Calculated properties

[TASK] V_O with added F near the a-Hf0.5Zr0.5O2/a-SiO2 interface, in the amorphous Hf0.5Zr0.5O2, 0.3 Å away from interface 1 (remark: one site in one model; shallow levels aren't counted; includes a wider rearrangement of the stack; its depth differs with its charge): equilibrium charge state for E_F = E_VBM of a-Hf0.5Zr0.5O2 = 1 e, stable charge state at the CBM of amorphous Hf0.5Zr0.5O2 = -1 e